- hexagonal InMgSc (P6_3/mmc): r2SCAN calculated band gap 0.00 eV
- orthorhombic CuHf2Si4 (Cmcm), (021) surface: r2SCAN surface energy per unit area 1.87 J/m2
- monoclinic O28OsSc8Si7 (Cm): r2SCAN0 calculated band gap 3.79 eV
- tetragonal B2Ir5Mg3 (P4/mbm): r2SCAN density ρ 13.29 g cm⁻³, E_hull (compound itself excluded from the hull) 12 meV per atom, cohesive energy 5.80 eV per atom, density of states at the Fermi level 0.29 per eV per atom
- CaSc2Rh3 (P4/mmm): r2SCAN B0 114 GPa
- rhombohedral Ru5V4Zn (R-3m): r2SCAN rigidity modulus 112 GPa, E 292 GPa
- tetragonal SSe2TeZn4 (I-42m), (110) surface: r2SCAN surface energy per unit area 0.40 J/m2
- Tm5Ir4Ge10 (P4/mbm): r2SCAN volume per atom 18.6 Å³ per atom
- hexagonal Ca2Ni6P3 (P-62m), (10-10) surface, treated as non-magnetic: r2SCAN electron work function 3.17 eV
- orthorhombic GeY2 (Pnma), (100) surface: r2SCAN (remark: on the second side of (100), next to Y) dissociative adsorption barrier of gas-phase CH4 (r2SCAN) 0.425 eV, CH4 dissociation barrier relative to the adsorbed molecule at the r2SCAN level 0.74 eV, energy of the CH4 dissociation transition state with the r2SCAN functional 0.43 eV, dissociative chemisorption energy of CH4 with fragments on neighbouring sites at the r²SCAN level -1.45 eV
- monoclinic AsCu8Ge4Mg4Te15 (Cm): HSEsol volume per atom 27.2 Å³ per atom
- rhombohedral CaF6Mn (R-3): r2SCAN+U density ρ 3.13 g cm⁻³, E_hull (compound itself excluded from the hull) -39 meV per atom [lab value: density = 3.07 g/cm³ (LiSbF6 type, powder, X-ray density)]